First-principles data

compound & space group & case & theory & remark & mean electron mass [electron masses] \\
\hline
sodium gold oxide NaAuO2 & No. 63 & +3% [010] uniaxial strain, lateral dimensions fixed & AM05 & - & 0.76 \\
barium lead telluride BaPb2Te3 & No. 164 & under biaxial strain of +1% in the (0001) plane, other dimensions fixed & LDA & - & 0.17 \\
C4H20Cl6Ir2O6 & No. 2 & uniaxial strain ε = -3% along [100] & r2SCAN+D3(BJ) & doubtful & 3.12 \\
Sr2MgSO6 & No. 225 & - & mBJ & - & 0.50 \\